Computed values

TmNb3MoS8 [P63/mmc], (0001) surface
functional: r²SCAN
surface energy per unit area: 0.72 J/m²